First-principles data

At the rev-vdW-DF2 level, the band of the antisymmetric deformation of CH3 bonded to C (2 modes per cell) at the reacting site before the step Et* → CH2=CH2* + H* (earlier: Et is adsorbed alone) on bare ruthenium (0001) substrate (supercell cross-section 1.0 nm²) (remark: such values missed their lab check in r2SCAN+rVV10) shows a harmonic vibrational frequency (intensity-weighted average) of 1421 cm^-1.